Simulation summary

## AgAu3Sb [C2/c]
PBEsol results
average nearest-neighbor distance at the 12-coordinate Sb site: 2.972 Å